Calculated properties

Ba₃Nb₂O₁₈P₄ in P1̄, no. 2, holes
functional: r²SCAN + SOC
thermopower at 900 K for a doping level of 1e+18 cm⁻³: 755 μV K⁻¹
thermopower at 900 K for a doping level of 1e+19 cm⁻³: 556 μV K⁻¹
thermopower at 900 K for a doping level of 1e+20 cm⁻³: 358 μV K⁻¹
thermopower at 900 K for a doping level of 1e+21 cm⁻³: 163 μV K⁻¹

TiRb₂TeO₆ in R3, no. 146, calculated at 300 K
functional: r2SCAN
grain-interior phonon thermal conductivity parallel to a at 100 nm grain size: 2.8 W/m·K
intragranular κ_lat along the b axis (grain size 100 nm): 2.8 W/m·K
phonon thermal conductivity in the c direction inside one 100 nm grain: 1.3 W/m·K

Al₃Na₄Ge₃O₁₂I in P4̄3n, no. 218
functional: r2SCAN
mean vibrational wavenumber of the Na sublattice: 181 cm-1
mean vibrational wavenumber of the Al sublattice: 488 cm-1
mean vibrational wavenumber of the Ge sublattice: 307 cm-1
mean vibrational wavenumber of the O sublattice: 482 cm-1
mean vibrational wavenumber of the I sublattice: 54 cm-1

Sr3InP3 in Pnma
functional: r²SCAN+rVV10
average on-site IFC (Sr): 76 N/m
average on-site IFC (In): 124 N/m
average on-site IFC (P): 98 N/m